NbSiC2 [No. 156] by DFT-PBEsol => density of electronic states g(E) within roughly 0.2 eV on either side of the Fermi level 0.384 states/eV per atom
AgBiSe2 [P3m1] by PET-OMat-S (machine-learned potential) (remark: doubtful: it includes the strain energy of another functional's geometry) => enthalpy of formation -0.13 eV/atom; vs measured: AgBiSe2 (P-3m1): formation enthalpy -94.1 kJ/mol, or -0.244 eV/atom (298 K, EMF)
Al5YN6 [P4/mmm] by HSE06@PBE => calculated band gap 1.84 eV
PtPd3SiGe3 [No. 6], (001) biaxial strain, ε = -2% by DFT-PBE => calculated band gap 0.00 eV